DFT results

| formula | space group | case | theory | remark | result |
|---|---|---|---|---|---|
| Al12NbTa2W | Pmmm, no. 47 | V_Al^{×} defect (site 6 of 6), 32-atom supercell | DFT (PBE) | - | density of states within about 0.4 eV of the Fermi level 0.247 states/eV per atom |
| HfNbC2 | R-3m | - | r2SCAN meta-GGA | - | lattice constant a 3.214 Å; lattice constant c 15.81 Å |
| AsGa2Sb | Pmm2, no. 25 | V_Ga^{×} defect (next to 3 As and 1 Sb), 24-atom supercell | DFT (PBE) | - | computed gap between filled and empty levels 0.000 eV |
| CGaSc3 | Pm-3m, no. 221 | V_Ga^{×} defect, 35-atom cell, chemical potentials of the pure elements | DFT-LDA | doubtful: it includes the strain energy of another functional's geometry | defect formation energy 3.81 eV |
| AlCu2InO4 | P-6m2, no. 187 | - | DFT (PBEsol) | - | lattice constant a 3.069 Å; lattice constant c 23.07 Å |
| GeO6Si2 | C2, no. 5 | V_Ge^{×} defect, 36-atom cell, chemical potentials of the pure elements | DFT (PBEsol) | - | defect formation energy 12.93 eV |
| Sr2SeS | P4/nmm | - | WC | - | computed widest gap near the Fermi level 2.119 eV; computed gap between filled and empty levels 2.119 eV |
| hcp Fe | P63/mmc | (11-20) surface, 7.3 Å film | PW91 | doubtful | density of states within about 0.2 eV of the Fermi level 2.181 states/eV per atom |